Computed values

| formula | space group | system | theory | remark | top zone-centre optical mode [cm-1] |
|---|---|---|---|---|---|
| NaNbS2 | P63/mmc | -2.25% biaxial strain in the (0001) plane | PET-MAD-S 1.6 (machine-learned potential) | without LO-TO splitting | 410 |
| SnAu₃ intermetallic | I4/mmm, tetragonal | - | PET-OMat-S (machine-learned potential) | without LO-TO splitting | 110 |
| BiSb5Te6 | P3m1 | - | PET-OMAD-S+D3(BJ) (machine-learned potential) | without LO-TO splitting | 170 |
| gallium aluminum arsenide GaAl₂As₃ | Imm2, orthorhombic | - | DFT-PBE | without LO-TO splitting | 347 |